With PW6B95-D3(BJ)//ωB97X-D3(BJ), we obtain for gaseous Ni(HCOO)(acac) (acac: acetylacetonate) (remark: the singlet is spin-contaminated, so the true gap may be twice this; a ground state's spin is unsure) a singlet–triplet gap (ES − ET) of -1.0 kJ mol⁻¹. With ωB97M-V//ωB97X-D3(BJ), we obtain for gaseous Mo(CH3CH2O)Cl3 (remark: the singlet is spin-contaminated, so the true gap may be twice this) a singlet–triplet gap (ES − ET) of 33.7 kJ mol⁻¹. Calculations on gaseous MoCl3F with PBE0-D3(BJ)//ωB97X-D3(BJ) (remark: the singlet is spin-contaminated, so the true gap may be twice this) yield a singlet–triplet gap (ES − ET) of 36.0 kJ mol⁻¹. With PW6B95-D3(BJ)//ωB97X-D3(BJ), we obtain for gaseous Mo(HCOO)CpCl2 (remark: the singlet is spin-contaminated, so the true gap may be twice this) a singlet–triplet gap (ES − ET) of 23.1 kJ mol⁻¹. Calculations on gaseous IrO(C2H4)(acac) (acac: acetylacetonate) with r²SCAN-D4//ωB97X-D3(BJ) (remark: the singlet is spin-contaminated, so the true gap may be twice this; strong spin-orbit coupling is left out) yield a singlet–triplet gap (ES − ET) of 32.2 kJ mol⁻¹. With r²SCAN-D4//ωB97X-D3(BJ), we obtain for gaseous Pt(CH3CH2O)F5 (remark: the singlet is spin-contaminated, so the true gap may be twice this; strong spin-orbit coupling is left out) a singlet–triplet gap (ES − ET) of 7.9 kJ mol⁻¹. Calculations on gaseous Mo(HCOO)I3 with r²SCAN-D4//ωB97X-D3(BJ) (remark: the singlet is spin-contaminated, so the true gap may be twice this) yield a singlet–triplet gap (ES − ET) of 41.0 kJ mol⁻¹. Calculations on gaseous Pt(OH)F5 with r²SCAN-D4//ωB97X-D3(BJ) (remark: the singlet is spin-contaminated, so the true gap may be twice this; strong spin-orbit coupling is left out) yield a singlet–triplet gap (ES − ET) of 12.5 kJ mol⁻¹. With ωB97M-V//ωB97X-D3(BJ), we obtain for gaseous Re(SiH3)Cl4 (remark: the singlet is spin-contaminated, so the true gap may be twice this; strong spin-orbit coupling is left out) a singlet–triplet gap (ES − ET) of 32.3 kJ mol⁻¹. Calculations on gaseous Ni(CH3S)Cp with PBE0-D3(BJ)//ωB97X-D3(BJ) (remark: the singlet is spin-contaminated, so the true gap may be twice this) yield a singlet–triplet gap (ES − ET) of 36.9 kJ mol⁻¹. With r²SCAN-D4//ωB97X-D3(BJ), we obtain for gaseous Ni(CH3N(CH3)NH)Cl (remark: a ground state's spin is unsure) a singlet–triplet gap (ES − ET) of -11.0 kJ mol⁻¹.